DFT results

At the LAK on r2SCAN geometries level, an O atom (bonded to 4 Zn at 1.96 to 2.03 Å) (the lower in coupling of 2 such) in amorphous Ga-Zn mixed oxide with a molar Ga-to-Zn ratio of 1:5 (pristine structure from quench run 3) (remark: such values missed their lab check; a learned potential made the glass) shows a ¹⁷O quadrupole coupling C_Q (eQV_zz/h) of -1.05 MHz.
At the LAK on r2SCAN geometries level, an O atom (bonded to 3 Ga at 1.85 to 2.06 Å) in amorphous In-Ga mixed oxide with a molar In-to-Ga ratio of 1:5 (pristine structure from quench run 6) (remark: such values missed their lab check; a learned potential made the glass) shows a ¹⁷O quadrupole coupling C_Q (eQV_zz/h) of 4.75 MHz.
At the HSE06 on r2SCAN geometries level, an O atom (bonded to 4 Ga; 2.84 Å from the defect) at interstitial H (charge +1; as a hydroxyl; nearest metals Ga at 2.5 Å, Ga at 2.5 Å, Ga at 2.7 Å, Ga at 2.9 Å and Ga at 3.1 Å) in amorphous Ga$_2$O$_3$ (a-Ga$_2$O$_3$) (remark: such values missed their lab check; a learned potential made the glass) shows a ¹⁷O quadrupole coupling C_Q (eQV_zz/h) of -1.22 MHz.
According to LAK on r2SCAN geometries, an O atom (bonded to 4 In at 2.09 to 2.27 Å) in amorphous In-Ga-Zn-O (In:Ga:Zn = 10:1:1) (pristine structure from quench run 7) (remark: such values missed their lab check; a learned potential made the glass) has a ¹⁷O quadrupole coupling C_Q (eQV_zz/h) of 2.36 MHz.
According to HSE06 on r2SCAN geometries, an O atom (bonded to 2 In and 2 Ga; 3.83 Å from the defect) at an O vacancy (charge 0; the missing O was bonded to 3 In and 1 Ga; nearest metals Ga at 1.8 Å, In at 2.0 Å, In at 2.0 Å, In at 2.8 Å and In at 3.6 Å) in amorphous In-Ga mixed oxide with a molar In-to-Ga ratio of 1:2 (remark: such values missed their lab check; a learned potential made the glass) has a ¹⁷O quadrupole coupling C_Q (eQV_zz/h) of 3.84 MHz.
At the r2SCAN with semicore states level, an O atom (bonded to 2 In and 2 Zn at 1.97 to 2.27 Å) in amorphous In-Zn oxide (In:Zn = 5:1) (defect-free, quenched sample 3) (remark: such values missed their lab check; a learned potential made the glass) shows a ¹⁷O quadrupole coupling C_Q (eQV_zz/h) of -2.57 MHz.
At the HSE06 on r2SCAN geometries level, an O atom (bonded to 2 Ga and 1 Zn; 3.95 Å from the defect) at an O vacancy (charge +2; the missing O was bonded to 2 Ga and 2 Zn; nearest metals Ga at 2.2 Å, Ga at 2.4 Å, Zn at 2.5 Å, Zn at 2.8 Å and Ga at 3.4 Å) in amorphous Ga-Zn mixed oxide with a molar Ga-to-Zn ratio of 5:1 (remark: such values missed their lab check; a learned potential made the glass) shows a ¹⁷O quadrupole coupling C_Q (eQV_zz/h) of 5.41 MHz.
At the r²SCAN level, an O atom (bonded to 3 Ga; 1.94 Å from the defect) at interstitial H (charge +1; as a hydroxyl; nearest metals Ga at 2.4 Å, Ga at 2.6 Å, In at 2.7 Å, Ga at 2.8 Å and Ga at 3.0 Å) in amorphous In-Ga-Zn-O (In:Ga:Zn = 2:3:1) (remark: such values missed their lab check; a learned potential made the glass) shows a ¹⁷O quadrupole coupling C_Q (eQV_zz/h) of 4.62 MHz and an EFG asymmetry parameter η of 0.54.
According to HSE06 on r2SCAN geometries, an O atom (bonded to 3 In and 1 Zn; 3.12 Å from the defect) at an O vacancy (charge 0; the missing O was bonded to 3 In; nearest metals In at 1.9 Å, In at 2.0 Å, In at 2.5 Å, Zn at 3.0 Å and Zn at 3.1 Å) in amorphous In-Zn oxide (In:Zn = 2:1) (remark: such values missed their lab check; a learned potential made the glass) has a ¹⁷O quadrupole coupling C_Q (eQV_zz/h) of 5.19 MHz.
At the r²SCAN level, an O atom (bonded to 1 In and 3 Zn; 3.31 Å from the defect) at interstitial H (charge -1; as a hydroxyl; nearest metals Zn at 2.3 Å, Zn at 2.5 Å, In at 2.6 Å, In at 2.6 Å and In at 2.8 Å) in amorphous In-Zn mixed oxide with a molar In-to-Zn ratio of 1:2 (remark: such values missed their lab check; a learned potential made the glass; it may ionize in a larger cell; metals trap two of the electrons, and in HSE06 such forms are almost never as stable as charge +1; includes a lasting rearrangement of the glass) shows a ¹⁷O quadrupole coupling C_Q (eQV_zz/h) of 1.59 MHz and an EFG asymmetry parameter η of 0.79.
At the HSE06 on r2SCAN geometries level, an O atom (bonded to 2 In and 1 Ga; 3.36 Å from the defect) at an O vacancy holding two H (charge 0; as two H on metals; the missing O was bonded to 2 In, 1 Ga and 1 Zn; nearest metals Zn at 1.7 Å, Ga at 2.0 Å, In at 2.8 Å, In at 2.8 Å and In at 3.2 Å) in amorphous In-Ga-Zn-O (In:Ga:Zn = 3:2:1) (remark: such values missed their lab check; a learned potential made the glass; includes a lasting rearrangement of the glass) shows a ¹⁷O quadrupole coupling C_Q (eQV_zz/h) of 4.58 MHz.
According to r²SCAN, an O atom (bonded to 1 In and 2 Ga; 2.89 Å from the defect) at an O vacancy with one H 3.7 Å away (charge -1; as H on metal; the missing O was bonded to 1 In, 1 Ga and 2 Zn; the metals nearest to the vacant site are Ga at 1.2 Å, Ga at 1.7 Å, Ga at 2.8 Å, Zn at 3.0 Å and In at 3.3 Å) in amorphous InGaZnO$_4$ cooled from the melt at 3 K/ps (remark: such values missed their lab check; a learned potential made the glass; it may ionize in a larger cell; metals trap two of the electrons, and in HSE06 such forms are almost never as stable as charge +1) has a ¹⁷O quadrupole coupling C_Q (eQV_zz/h) of 5.66 MHz and an EFG asymmetry parameter η of 0.23.
At the LAK on r2SCAN geometries level, an O atom (bonded to 3 Ga at 1.82 to 1.94 Å) in amorphous In-Ga-Zn-O (In:Ga:Zn = 1:4:1) (pristine structure from quench run 5) (remark: such values missed their lab check; a learned potential made the glass) shows a ¹⁷O quadrupole coupling C_Q (eQV_zz/h) of 6.25 MHz.
According to LAK on r2SCAN geometries, an O atom (bonded to 2 Ga and 1 Zn at 1.84 to 2.14 Å) in amorphous Ga-Zn mixed oxide with a molar Ga-to-Zn ratio of 2:1 (pristine structure from quench run 5) (remark: such values missed their lab check; a learned potential made the glass) has a ¹⁷O quadrupole coupling C_Q (eQV_zz/h) of 4.23 MHz.
At the LAK on r2SCAN geometries level, an O atom (bonded to 2 In and 1 Ga; 3.67 Å from the defect) at interstitial H (charge +1; as a hydroxyl; nearest metals In at 2.6 Å, Ga at 2.6 Å, In at 2.7 Å, In at 2.8 Å and In at 3.5 Å) in amorphous In-Ga mixed oxide with a molar In-to-Ga ratio of 2:1 (remark: such values missed their lab check; a learned potential made the glass; the sign means little, as η is near 1) shows a ¹⁷O quadrupole coupling C_Q (eQV_zz/h) of -5.69 MHz.
At the r²SCAN level, an O atom (bonded to 4 Zn; 3.95 Å from the defect) at interstitial H (charge +1; as a hydroxyl; nearest metals Zn at 2.3 Å, Zn at 2.4 Å, Zn at 2.6 Å, Zn at 2.7 Å and Zn at 2.8 Å) in amorphous In-Zn oxide (In:Zn = 1:5) (remark: such values missed their lab check; a learned potential made the glass; includes a lasting rearrangement of the glass) shows a ¹⁷O quadrupole coupling C_Q (eQV_zz/h) of -2.00 MHz and an EFG asymmetry parameter η of 0.81.
At the LAK on r2SCAN geometries level, an O atom (bonded to 1 In, 1 Ga and 2 Zn; 2.32 Å from the defect) at an O vacancy holding one H (charge -1; as H on metal; the missing O was bonded to 2 Ga and 2 Zn; nearest metals Zn at 1.3 Å, Ga at 1.9 Å, Ga at 2.4 Å, Zn at 2.5 Å and Zn at 2.9 Å) in amorphous In-Ga-Zn-O (In:Ga:Zn = 1:1:4) (remark: such values missed their lab check; a learned potential made the glass; metals trap two of the electrons, and in HSE06 such forms are almost never as stable as charge +1) shows a ¹⁷O quadrupole coupling C_Q (eQV_zz/h) of -2.00 MHz.
According to LAK on r2SCAN geometries, an O atom (bonded to 4 In; 3.65 Å from the defect) at an O vacancy (charge 0; the missing O was bonded to 4 In; nearest metals In at 1.7 Å, In at 2.2 Å, In at 2.3 Å, In at 2.6 Å and In at 3.8 Å) in amorphous In$_2$O$_3$ (a-In$_2$O$_3$) (remark: such values missed their lab check; a learned potential made the glass; it may ionize in a larger cell; includes a lasting rearrangement of the glass) has a ¹⁷O quadrupole coupling C_Q (eQV_zz/h) of 2.66 MHz.
At the HSE06 on r2SCAN geometries level, an O atom (bonded to 4 In; 3.75 Å from the defect) at an O vacancy (charge +2; the missing O was bonded to 4 In; nearest metals In at 2.2 Å, In at 2.4 Å, In at 2.7 Å, In at 2.7 Å and In at 3.3 Å) in amorphous In-Ga mixed oxide with a molar In-to-Ga ratio of 3:1 (remark: such values missed their lab check; a learned potential made the glass; includes a lasting rearrangement of the glass) shows a ¹⁷O quadrupole coupling C_Q (eQV_zz/h) of -2.75 MHz.
At the HSE06 on r2SCAN geometries level, an O atom (bonded to 2 Ga and 1 Zn; 3.23 Å from the defect) at an O vacancy (charge +2; the missing O was bonded to 2 In and 2 Zn; nearest metals Zn at 2.1 Å, In at 2.3 Å, In at 2.3 Å, Zn at 2.4 Å and Zn at 3.5 Å) in amorphous In-Ga-Zn-O (In:Ga:Zn = 2:1:3) (remark: such values missed their lab check; a learned potential made the glass; the sign means little, as η is near 1) shows a ¹⁷O quadrupole coupling C_Q (eQV_zz/h) of -4.50 MHz.
At the LAK on r2SCAN geometries level, an O atom (bonded to 2 In and 2 Zn; 3.44 Å from the defect) at an O vacancy with one H 2.4 Å away (charge -1; as H on metal; the missing O was bonded to 1 In and 2 Zn; the metals nearest to the vacant site are Zn at 1.5 Å, Zn at 1.6 Å, In at 2.4 Å, Zn at 2.8 Å and Zn at 2.9 Å) in amorphous In-Ga-Zn-O (In:Ga:Zn = 5:1:6) (remark: such values missed their lab check; a learned potential made the glass; it may ionize in a larger cell; metals trap two of the electrons, and in HSE06 such forms are almost never as stable as charge +1) shows a ¹⁷O quadrupole coupling C_Q (eQV_zz/h) of 1.23 MHz.
At the HSE06 on r2SCAN geometries level, an O atom (bonded to 4 Zn; 3.86 Å from the defect) at interstitial H (charge -1; as a hydroxyl; nearest metals Ga at 2.4 Å, Ga at 2.6 Å, Zn at 2.6 Å, Zn at 2.8 Å and Zn at 3.0 Å) in amorphous Ga-Zn mixed oxide with a molar Ga-to-Zn ratio of 1:2 (remark: such values missed their lab check; a learned potential made the glass; metals trap two of the electrons, and in HSE06 such forms are almost never as stable as charge +1) shows a ¹⁷O quadrupole coupling C_Q (eQV_zz/h) of 1.35 MHz.
At the HSE06 on r2SCAN geometries level, an O atom (bonded to 1 In and 3 Zn; 3.39 Å from the defect) at an O vacancy with one H 3.7 Å away (charge -1; as H on metal; the missing O was bonded to 4 Zn; the metals nearest to the vacant site are Zn at 1.3 Å, Zn at 1.7 Å, Zn at 1.7 Å, Zn at 2.8 Å and In at 3.3 Å) in amorphous In-Zn mixed oxide with a molar In-to-Zn ratio of 1:3 (remark: such values missed their lab check; a learned potential made the glass; it may ionize in a larger cell; metals trap two of the electrons, and in HSE06 such forms are almost never as stable as charge +1; includes a lasting rearrangement of the glass) shows a ¹⁷O quadrupole coupling C_Q (eQV_zz/h) of 1.51 MHz.
According to HSE06 on r2SCAN geometries, an O atom (bonded to 2 Ga and 1 Zn; 3.37 Å from the defect) at interstitial H (charge +1; as a hydroxyl; nearest metals Zn at 2.3 Å, In at 2.6 Å, Ga at 2.8 Å, Zn at 2.9 Å and Ga at 2.9 Å) in amorphous In-Ga-Zn oxide (In:Ga:Zn = 1:3:2) (remark: such values missed their lab check; a learned potential made the glass; includes a lasting rearrangement of the glass) has a ¹⁷O quadrupole coupling C_Q (eQV_zz/h) of -5.56 MHz.
According to r2SCAN with semicore states, an O atom (bonded to 2 In and 1 Zn at 1.94 to 2.13 Å) in amorphous In-Ga-Zn oxide (In:Ga:Zn = 4:1:1) (defect-free, quenched sample 5) (remark: such values missed their lab check; a learned potential made the glass; the sign means little, as η is near 1) has a ¹⁷O quadrupole coupling C_Q (eQV_zz/h) of 4.82 MHz.
According to LAK on r2SCAN geometries, an O atom (bonded to 1 In, 1 Ga and 1 Zn; 3.97 Å from the defect) at interstitial H (charge +1; as a hydroxyl; nearest metals Zn at 2.5 Å, In at 2.5 Å, Ga at 2.7 Å, In at 2.7 Å and In at 2.9 Å) in amorphous In-Ga-Zn oxide (In:Ga:Zn = 2:1:1) (remark: such values missed their lab check; a learned potential made the glass; includes a lasting rearrangement of the glass) has a ¹⁷O quadrupole coupling C_Q (eQV_zz/h) of 2.73 MHz.
According to r²SCAN, an O atom (bonded to 1 In, 1 Ga and 1 Zn; 2.77 Å from the defect) at interstitial H (charge -1; as a hydroxyl; nearest metals In at 2.7 Å, Zn at 2.7 Å, Zn at 2.7 Å, Ga at 2.9 Å and Zn at 3.0 Å) in amorphous In-Ga-Zn-O (In:Ga:Zn = 2:1:2) (remark: such values missed their lab check; a learned potential made the glass; metals trap two of the electrons, and in HSE06 such forms are almost never as stable as charge +1; includes a lasting rearrangement of the glass) has a ¹⁷O quadrupole coupling C_Q (eQV_zz/h) of 4.87 MHz and an EFG asymmetry parameter η of 0.57.
At the r²SCAN level, an O atom (bonded to 1 Ga and 2 Zn; 3.76 Å from the defect) at interstitial H (charge +1; as a hydroxyl; nearest metals Ga at 2.4 Å, Zn at 2.5 Å, Ga at 2.6 Å, Zn at 3.1 Å and Zn at 3.1 Å) in amorphous Ga-Zn mixed oxide with a molar Ga-to-Zn ratio of 1:1 (remark: such values missed their lab check; a learned potential made the glass; includes a lasting rearrangement of the glass) shows a ¹⁷O quadrupole coupling C_Q (eQV_zz/h) of 5.15 MHz and an EFG asymmetry parameter η of 0.63.
At the r²SCAN level, an O atom (bonded to 2 In and 1 Ga; to 1 In, 1 Ga and 1 Zn without the defect; 2.54 Å from the defect) at interstitial H (charge -1; as H on metal; nearest metals Ga at 1.6 Å, In at 2.1 Å, Zn at 2.9 Å, Zn at 3.4 Å and Zn at 3.4 Å) in amorphous In-Ga-Zn oxide (In:Ga:Zn = 1:2:1) (remark: such values missed their lab check; a learned potential made the glass; usually not the lowest form at this charge; includes a lasting rearrangement of the glass) shows a ¹⁷O quadrupole coupling C_Q (eQV_zz/h) of 5.41 MHz and an EFG asymmetry parameter η of 0.45.
According to LAK on r2SCAN geometries, an O atom (bonded to 3 In and 1 Zn; 3.14 Å from the defect) at an O vacancy holding two H (charge +2; as one H on metal and a hydroxyl; the missing O was bonded to 2 In and 2 Zn; nearest metals Zn at 1.9 Å, In at 2.1 Å, Zn at 2.6 Å, In at 3.0 Å and In at 3.6 Å) in amorphous In-Zn mixed oxide with a molar In-to-Zn ratio of 1:1 (remark: such values missed their lab check; a learned potential made the glass) has a ¹⁷O quadrupole coupling C_Q (eQV_zz/h) of -1.32 MHz.